{"formula": "Si: silicon with 1 Ga added and 3 Si removed, structure 2bb3f2", "xc": "r²SCAN", "energy from the start [eV]": -0.64}
{"formula": "HfO2: polar orthorhombic HfO2 with 1 H added, in charge state +1, structure 340821", "xc": "PBEsol", "energy from the start [eV]": -0.73}